HSE06 ΔSCF on r2SCAN geometries gives a defect pair of Al on a lattice site and the Li interstitial (Al$_\text{Ge}$–Li$_\text{i}$) in diamond-cubic Ge (at the measured lattice, charge 0, atom: Ge with 3 Ge at 2.44 to 2.48 Å, 1 Al at 2.48 Å and 1 Li at 2.80 Å, 2.5 Å from the defect) (remark: such values missed their lab check; one k-point can split like atoms by about 0.3 eV) a binding-energy shift of the Ge 2p photoemission peak from its position in the defect-free material of -0.29 eV.

PBEsol ΔSCF on r2SCAN geometries gives Ge on Si's site next to Ge on Si's site in 4H-SiC (P63mc) (4H polytype, charge 0, on the Si site with 4 C at 1.89 to 1.90 Å, atom: Ge with 4 C at 1.95 to 1.97 Å, part of the defect) (remark: such values missed their lab check) a ΔE$_{B}$(Ge 2p) relative to Ge_Si (q = 0) of -0.03 eV.